Relaxed structures from a DFT study of Al(CH3CH(CH2)CH3)3 adsorbed on Al/Ni-terminated NiAl(110) precovered with 3.0 (Cp) per nm²

They can include metastable forms and reference structures, such as a clean host or a free molecule. Learned potentials proposed many of the starting structures, and made any amorphous part.

A slab (Al57C37H52Ni56), relaxed in rev-vdW-DF2 with the first 56 atoms held:
202
Lattice="14.112 0 0 -4.704 11.6418 0 0 0 27.5" pbc="T T F"
Ni 0 0 6
Ni 7.056 0 6
Al 4.704 0.832 6
Al 11.76 0.832 6
Ni 2.352 1.663 6
Ni 9.408 1.663 6
Al 0 2.495 6
Al 7.056 2.495 6
Ni 4.704 3.326 6
Ni 11.76 3.326 6
Al 2.352 4.158 6
Al 9.408 4.158 6
Ni 0 4.989 6
Ni 7.056 4.989 6
Al -2.352 5.821 6
Al 4.704 5.821 6
Ni 2.352 6.652 6
Ni 9.408 6.652 6
Al 0 7.484 6
Al 7.056 7.484 6
Ni -2.352 8.316 6
Ni 4.704 8.316 6
Al 2.352 9.147 6
Al 9.408 9.147 6
Ni 0 9.979 6
Ni 7.056 9.979 6
Al -2.352 10.81 6
Al 4.704 10.81 6
Ni 3.528 0 8.037
Ni 10.584 0 8.037
Al 1.176 0.832 8.037
Al 8.232 0.832 8.037
Ni 5.88 1.663 8.037
Ni 12.936 1.663 8.037
Al 3.528 2.495 8.037
Al 10.584 2.495 8.037
Ni 1.176 3.326 8.037
Ni 8.232 3.326 8.037
Al -1.176 4.158 8.037
Al 5.88 4.158 8.037
Ni 3.528 4.989 8.037
Ni 10.584 4.989 8.037
Al 1.176 5.821 8.037
Al 8.232 5.821 8.037
Ni -1.176 6.652 8.037
Ni 5.88 6.652 8.037
Al 3.528 7.484 8.037
Al 10.584 7.484 8.037
Ni 1.176 8.316 8.037
Ni 8.232 8.316 8.037
Al -1.176 9.147 8.037
Al 5.88 9.147 8.037
Ni -3.528 9.979 8.037
Ni 3.528 9.979 8.037
Al 1.176 10.81 8.037
Al 8.232 10.81 8.037
Al 4.691 0.847 9.991
Al 7.05 2.494 10.008
Ni 4.712 3.375 10.034
Al 2.361 4.198 10.05
Ni 4.671 8.299 10.041
Ni 0.034 9.994 10.046
Al -2.329 10.817 9.997
Al 4.656 10.816 10.02
Ni 2.306 11.63 10.023
Ni 14.099 0.018 10.133
Al 11.748 0.845 10.077
Ni 2.303 1.698 10.062
Ni 9.408 1.692 10.063
Al -0.021 2.506 10.121
Ni 11.69 3.305 10.129
Al 9.402 4.186 10.072
Ni 0.013 5.025 10.085
Ni 7.038 5.018 10.072
Al 4.716 5.839 10.083
Al 11.73 5.814 10.067
Ni 2.371 6.685 10.059
Ni 9.408 6.685 10.138
Al -0.001 7.519 10.101
Al 7.032 7.495 10.099
Ni -2.355 8.29 10.074
Al 2.328 9.167 10.053
Al 9.384 9.17 10.059
Ni 7.051 9.988 10.059
Ni 3.585 0.029 11.903
Ni 10.466 0.01 11.92
Ni 5.838 1.636 11.9
Ni 8.185 3.317 11.921
Ni -3.434 10.024 11.88
Al 3.564 2.489 12.018
Al -1.17 4.128 12.017
Ni -1.219 6.613 12.034
Ni 8.185 8.38 12.044
Al 5.77 9.219 12.037
Ni 3.427 10.029 12.007
Al 1.243 0.796 12.122
Al 8.131 0.825 12.071
Ni 12.724 1.713 12.133
Ni 1.291 3.481 12.069
Ni 10.525 4.972 12.108
Ni 3.536 5.052 12.059
Al 8.2 5.842 12.118
Al 1.168 5.971 12.089
Al 3.48 7.581 12.108
Ni 1.247 8.475 12.132
Al -1.122 9.199 12.102
Al 5.908 4.08 12.153
Ni 5.814 6.701 12.165
Al 10.578 7.582 12.193
Al 8.143 10.862 12.21
Al 10.377 2.434 12.616
Al 1.082 10.933 12.732
H 8.331 8.53 13.783
C -0.908 2.87 13.922
C 0.364 3.636 13.94
H -1.405 6.202 13.926
C -0.571 1.466 14.037
C 1.438 2.695 14.044
C -2.515 6.322 13.965
C 4.539 6.417 14.012
C 8.235 9.658 14.006
C 0.887 1.346 14.114
C 3.868 5.121 14.123
C 10.68 5.223 14.232
C 5.955 6.232 14.247
H 4.029 7.327 14.345
H 10.128 0.754 14.403
H 0.401 4.622 14.4
H -3.69 10.052 14.412
H 7.785 2.131 14.486
H 2.408 2.939 14.48
H 12.36 3.239 14.505
C 4.902 4.176 14.473
H 10.986 4.204 14.461
C 6.138 4.825 14.534
H 2.859 5.047 14.529
C 10.994 7.511 14.511
H 12.886 0.765 14.555
H 4.119 0.931 14.57
H 6.613 7.014 14.629
Al 1.839 9.107 14.585
H 1.357 0.586 14.732
C 10.024 1.8 14.747
H 4.746 3.121 14.692
H -2.573 8.439 14.652
H 6.052 9.691 14.67
H 6.605 0.37 14.806
H 7.079 4.346 14.797
C 9.401 10.114 14.778
C 7.091 9.927 14.893
H -1.583 10.357 14.94
C 1.098 11.259 14.914
C 9.587 5.777 14.98
H 0.934 6.115 15.048
C 8.671 2.257 15.108
H 3.94 10.476 15.063
C 9.789 7.134 15.168
H 4.401 8.807 15.247
H -0.46 8.197 15.31
C 4.516 0.316 15.404
H 8.793 5.181 15.414
C 3.601 9.518 15.501
H 9.145 7.806 15.731
C 0.546 8.086 15.75
H 1.442 10.707 15.816
C -1.275 10.966 15.806
C 10.841 2.155 15.913
C 0.799 6.603 16.038
C 7.547 10.514 16.048
C 8.98 10.622 15.98
H 11.874 1.86 16.073
H -1.333 6.082 16.234
H -2.159 11.491 16.198
C 8.716 2.886 16.329
H 2.962 6.782 16.339
H 5.659 1.934 16.361
C 4.838 1.237 16.59
H -0.922 10.287 16.596
H 0.508 8.624 16.719
H 9.612 11.067 16.749
C 10.06 2.819 16.831
H 7.875 3.351 16.846
C -0.379 5.932 16.759
C 2.078 6.368 16.841
H 3.954 1.828 16.888
H -0.218 4.847 16.881
H 6.929 10.856 16.877
H 2.256 5.293 17.011
H 7.671 0.12 17.089
C 3.543 9.641 17.055
H 4.705 11.482 17.2
H 4.504 7.699 17.431
H 2.555 9.301 17.422
H 5.15 0.642 17.465
H 5.61 9.084 17.459
C 3.725 11.091 17.516
C 4.597 8.753 17.731
H 10.398 3.217 17.788
H -0.489 6.366 17.767
H 2 6.853 17.828
H 3.666 11.168 18.614
H 4.507 8.799 18.829
